First-principles data

We ran hybrid DFT (HSE06) on CaSn5O11 (space group Cmcm) and found that its calculated minimum direct energy gap is 2.76 eV and its calculated band gap with SOC is 2.29 eV. When CuAl3P2Se2 (space group P-4m2) is calculated with hybrid DFT (HSE06), the V/N is 21.2 Å3/atom. We ran AMSET without the carriers' screening of phonons (r2SCAN's bands fitted to HSE06's, with spin-orbit coupling) on Tl2SiSe3 (space group P-1) and found that its polar optical phonon (POP) fraction of intrinsic electron scattering at 600 K is 92 %, its AMSET n-type PF_best/PF_worst at 600 K and the optimal doping for the best axis is 1.9, its AMSET-calculated best-axis power factor (PF) at 600 K, maximized over electron concentration is 8.9 μW/(cm K²), its n-type electrical conductivity from AMSET at a carrier density of 10¹⁹ cm⁻³ and T = 600 K is 9 S/cm and its AMSET-calculated mobility at 600 K for an electron concentration of 10¹⁹ cm⁻³ is 5 cm²/(V s). We ran DFT (r2SCAN) on Cr2TcS4 (space group C2/m) and found that its theoretical density is 4.86 g/cm3, its decomposition energy (negative if stable) is 42 meV/atom and its cohesive energy Ec is 4.44 eV per atom.